Computed values

DFT-LDA predicts that the point defect P_S (site 2 of 3) in ordered GeS1.5Se0.5 (space group Cm, #8) (8.33% P) has a net spin magnetisation per cell of 1 μ_B and a largest local magnetic moment (spin contribution) of 0.735 μ_B.
r2SCAN meta-GGA predicts that Y4N2S2Se (space group C2/m, #12) has a ΔHf of -2.20 eV atom⁻¹.
r2SCAN meta-GGA predicts that the (11-20) facet of ordered W0.5Mo0.5Ge (space group P-6m2, #187) (6.3 Å film) has an E_vac − EF of 4.45 eV.
SCAN+rVV10 gives a neutral In-on-Sc antisite in Sc3Ag3InSe8 (space group R-3m) (30-atom cell) a density of states within about 0.4 eV of the Fermi energy of 0.417 states/eV per atom.